Simulation summary

amorphous HfO2 with 6.7 OH per nm², reaction O-H* + Ru(EtCp)2 → O-Ru(EtCp)* + EtCpH (Ru(EtCp)2 = bis(ethylcyclopentadienyl)ruthenium) at a full inhibitor layer of acetic acid (bound by AcOH + OH* → C2H3O2* + H2O; 6.7 per nm²), less one molecule per cell,, 1.19 nm² cell by ωB97M-V//r2SCAN+rVV10 (remark: not checked against measurements; a surface atom is drawn up, over an unknown barrier; one patch of a glass that a learned potential made; other bonds change too) -> reaction energy from the separated reactants to the adsorbed products 1.53 eV, ΔE_rxn (separated reactants → separated products) 2.64 eV
Re4YSi2 (P42/mnm), geometry optimized at the r²SCAN level by r2SCAN+SOC -> ρ₀λ product along a (constant mean free path approximation) 25.2 ×10⁻¹⁶ Ω m², c-axis ρ₀λ figure of merit in the constant-mean-free-path approximation 10.9 ×10⁻¹⁶ Ω m², resistivity × mean free path (constant MFP, based on direction-averaged conductivity) 17.5 ×10⁻¹⁶ Ω m²
α-PbO2 phase of TiO2 with 1 W substituting for Ti and 2 N for O per 8-formula-unit cell, lowest-energy configuration found, zero stress by r2SCAN+rVV10 (remark: this method missed its lab check; these methods wrongly put other TiO2 phases below rutile; the α-PbO2-type cell's phonons weren't tested) -> E_rel (rutile reference) -23.1 meV per formula unit
Zr(NH2)⁺ formation from gas-phase ZrCl(NH2) (e⁻ + ZrCl(NH2) → Zr(NH2)⁺ + Cl + 2e⁻) by PBE0-D3(BJ)//ωB97X-D3(BJ) (remark: not checked against measurements; a ground state's spin is unsure) -> 0 K thermochemical threshold energy 11.23 eV
(2,4-dimethylpentadienyl)(ethylcyclopentadienyl)ruthenium adsorbed on Mo(110), with half a layer of O in threefold hollows (2×1), not dissociated, surface concentration 0.89E14 cm-2 by r2SCAN+rVV10 -> deformation energy of the surface 0.04 eV, molecular deformation energy on adsorption 0.13 eV, interaction energy (E_int) of the distorted fragments, adsorbate and surface -1.41 eV, Ec^nl contribution to E_ads -0.90 eV
Ti-for-Co substitution at the Σ11 (113)[1-10] symmetric tilt grain boundary in cubic fluorite-type CoSi2, one impurity atom per 0.94 nm² by DFT-r2SCAN (remark: not checked against measurements; the host has moments that may be an artifact; the fracture surfaces are metastable) -> Δ(2γ_int) per solute atom in the Rice-Wang model, solute at its most stable site on either fracture surface (negative = embrittling) -0.83 eV, change in ideal work of separation per area, solute in its most stable free-surface site on either side -0.14 J m⁻², fracture-surface segregation energy, lowest over the sites of both surfaces, relative to substitutional solute in bulk CoSi2 (negative = attractive) -2.16 eV
amorphous In-Ga-Zn oxide (In:Ga:Zn = 1:3:6), O atom (of a hydroxyl; neighbours Ga at 2.01 Å (which has 4 O), Zn at 2.07 Å (4 O), In at 2.27 Å (5 O); H at 1.013 Å; 1.01 Å from the defect) at interstitial H (charge +1; as a hydroxyl; nearest metals Ga at 2.4 Å, In at 2.6 Å, In at 2.6 Å, Zn at 2.7 Å and Zn at 2.9 Å), 1 eV broadening, energy scale calibrated to ZnO's measured peak by LAK with a full core hole on r2SCAN geometries (remark: such values missed their lab check; a learned potential made the glass) -> oxygen K-edge XAS onset (0.25 Mb cross-section threshold) 533.55 eV, O K-edge XAS intensity-weighted average energy (IWAE, 528–548 eV) 539.69 eV, photon energy of the 1st of 2 absorption maxima at the oxygen K edge 535.3 eV, O K-edge absorption peak energy (2nd of 2 peaks) 538.9 eV
gaseous Ir(CO)(PF3), name: carbonyl(trifluorophosphine)iridium by ωB97M-V//ωB97X-D3(BJ) (remark: not checked against measurements; includes a large, rough spin-orbit shift) -> adiabatic ionization energy (AIE) 8.18 eV
amorphous In-Ga-Zn oxide (In:Ga:Zn = 1:1:4), In atom (bonded to 5 O; to 6 O without the defect; 2.59 Å from the defect) at interstitial H (charge +1; as a hydroxyl; nearest metals Ga at 2.4 Å, Zn at 2.6 Å, In at 2.6 Å, Ga at 3.1 Å and Ga at 3.5 Å) by DFT-r2SCAN (remark: such values missed their lab check, which had only other elements; a learned potential made the glass) -> C_Q(¹¹⁵In) -236 MHz, ηQ 0.53
O vacancy decorated with 2 H atoms near the amorphous Al2O3/amorphous InGaZn4O7 interface, at a depth of 0.1 Å in amorphous Al2O3 from interface 1 by DFT-HSE06 (remark: one site in one model; the passivant doesn't stay bonded at the defect) -> M_tot (spin) for charge state +4 0.00 Bohr magnetons
alpha-quartz silica (P3221), Au_Si center, charge -2, spin 1/2, about C1 symmetry, nucleus: O with 2 Si at 1.61 to 1.62 Å, 3.49 Å from the atom with the most spin by PBEsol on HSE06 geometries -> Fermi contact hyperfine coupling a_iso of ¹⁷O -4.39 MHz, electron–nuclear dipolar coupling constant T for ¹⁷O (A∥ = A_iso + 2T) -0.88 MHz, e²qQ/h for ¹⁷O -5.18 MHz, spin-up minus spin-down electron count in the atom's Voronoi cell 0.013 electrons
the gas-phase dissociative ionization e⁻ + RhMe3 → RhMe2 + CH3⁺ + 2 e⁻ by CCSD(T)//ωB97X-D3(BJ) (remark: not checked against measurements) -> 0 K thermochemical threshold energy 12.36 eV
freestanding (-111)-oriented monoclinic ZrO2 (P21/c) thin film with a thickness of 5 cation layers, double-sided H2O adsorption, 4 per side per 44 Å² cell by r2SCAN+rVV10 (remark: not checked against measurements) -> mean cation Bader charge QB in cation layer 1 from the surface, averaged over the upper and lower faces 2.68 e, mean cation Bader charge QB in cation layer 2 from the surface, averaged over the upper and lower faces 2.67 e, mean cation Bader charge QB in cation layer 3 from the surface, averaged over the upper and lower faces 2.68 e
Ru(0001) surface with a monolayer of hydrogen adsorbed at fcc hollow sites, surface Ru atom (bonded to 2 H and 9 Ru, and to F of the adsorbate; level with the adsorbate-free surface's top heavy atom; one of 3 alike) beside reacted XeF2 (split into Xe (with no bond to the surface), F (on Ru) and HF (with H from the slab, with no bond to the surface)), surface concentration Γ = 0.99 nm⁻² by RPBE ΔSCF on r2SCAN+rVV10 geometries (remark: its lab check passed, but had no case like this; other products may be lower) -> binding energy Eb of the ruthenium 3d5/2 level with respect to the Fermi energy after calibration to one experimental line 279.90 eV, XPS chemical shift of Ru 3d5/2 from the substrate component -0.09 eV
Ga-Zn-O in the amorphous phase (Ga:Zn at. ratio 1:5), O atom (of a hydroxyl; neighbours Ga at 1.89 Å (which has 4 O), Zn at 1.96 Å (4 O); H at 0.988 Å; 0.99 Å from the defect) at interstitial H (charge +1; as a hydroxyl; nearest metals Ga at 2.3 Å, Zn at 2.6 Å, Ga at 2.7 Å, Zn at 2.9 Å and Zn at 3.1 Å) by LAK ΔSCF on r2SCAN geometries (remark: a learned potential made the glass; without the cell's charged background, about 0.2 eV higher per unit of positive charge) -> O 1s XPS binding energy shift vs. the mean over O atoms in the defect-free film 1.20 eV
amorphous InGaZnO4 (a-InGaZnO4), O atom (bonded to 1 In, 1 Ga and 2 Zn; 3.40 Å from the defect) at interstitial H (charge +1; as a hydroxyl; nearest metals Zn at 2.3 Å, Zn at 2.3 Å, Zn at 2.6 Å, Zn at 2.6 Å and In at 2.8 Å) by DFT-r2SCAN (remark: not checked against measurements; a learned potential made the glass; without the cell's charged background, about 0.2 eV higher per unit of positive charge; with the core hole its sign may differ) -> initial-state O 1s core-level binding energy shift relative to the O average in the defect-free film 0.70 eV, defect-induced initial-state shift in the O 1s binding energy of the same atom 0.10 eV